Calculated properties

Calculations on W2MoReSe8 in Pmm2 with r²SCAN+D3(BJ) yield a density of states N(E) averaged over approximately EF ± 0.4 eV of 0.221 states/eV per atom.

With GFN1-xTB (tight binding), we obtain for an In-for-Sn substitution in SnGe6C in P3m1 (site fraction 1/4) a density of states N(E) averaged over approximately EF ± 0.4 eV of 0.129 states/eV per atom.

Calculations on PdCd3 in Pm-3m with DFT-PBE yield a density of states N(E) averaged over approximately EF ± 0.4 eV of 0.319 states/eV per atom.

With DFT-PBE, we obtain for Hf substituting for Ti in TiMn2 in P63/mmc (25% Hf) a density of states N(E) averaged over approximately EF ± 0.4 eV of 1.347 states/eV per atom.

Calculations on CGe4Si7 in Cm with GFN1-xTB (tight binding) yield a density of states N(E) averaged over approximately EF ± 0.4 eV of 0.133 states/eV per atom.

Calculations on a Bi-for-Nb substitution (site 1 of 2) in ordered NbW0.5Mo0.5S4 in Pmm2 (12.5% Bi doping) with GFN1-xTB (tight binding) (remark: doubtful: it relaxed to a cell whose proportions differ from the given one's by over 8%) yield a density of states N(E) averaged over approximately EF ± 0.4 eV of 0.517 states/eV per atom.

Calculations on Te substituting for S in NbPbS2 in P63/mmc (1 in 16) with DFT-r2SCAN yield a density of states N(E) averaged over approximately EF ± 0.4 eV of 0.324 states/eV per atom.

Calculations on Cu3Al5 in Pmm2 with DFT-PBEsol yield a density of states N(E) averaged over approximately EF ± 0.4 eV of 0.334 states/eV per atom.

With DFT-r2SCAN, we obtain for Nb6AsP5 in Imm2 a density of states N(E) averaged over approximately EF ± 0.4 eV of 0.226 states/eV per atom.

Calculations on PtPdSi2 in P2_1/m (at a (010) biaxial strain of -3%, indices referred to the ordered structure's axes) with DFT-r2SCAN yield a density of states N(E) averaged over approximately EF ± 0.4 eV of 0.216 states/eV per atom.

Calculations on güggenite (MgCu2O3) with PW91 yield a density of states N(E) averaged over approximately EF ± 0.4 eV of 0.370 states/eV per atom and a maximum atom-resolved spin moment of 0.002 μB. Experimentally, it has an ordered moment of 0.32 μB (for Cu, very low temperature).

Calculations on a neutral O interstitial in Cu in Fm-3m (27-atom cell) with DFT-PBEsol yield a density of states N(E) averaged over approximately EF ± 0.4 eV of 0.275 states/eV per atom.

Calculations on BaSrBiSb5 in P4/mmm with LDA (VWN) (remark: doubtful) yield a density of states N(E) averaged over approximately EF ± 0.4 eV of 0.600 states/eV per atom.

Calculations on a neutral In vacancy in Ac3In in P6_3/mmc (simulation box of 24 atoms) with DFT-PBEsol yield a density of states N(E) averaged over approximately EF ± 0.4 eV of 1.255 states/eV per atom.

Calculations on an O-for-N substitution in Mn4N in Pm-3m (25% O doping) with DFT-r2SCAN yield a density of states N(E) averaged over approximately EF ± 0.4 eV of 0.704 states/eV per atom, a spin polarization around the Fermi energy of -58.84 %, a net magnetic moment of the simulation cell (spin only) of 56.44 μB and a maximum atom-resolved spin moment of 3.905 μB.

Calculations on NbFeCo3Cu3 in P-4m2 with DFT-PBE yield a density of states N(E) averaged over approximately EF ± 0.4 eV of 0.762 states/eV per atom, a spin polarization around the Fermi energy of -49.56 % and a maximum atom-resolved spin moment of 2.833 μB.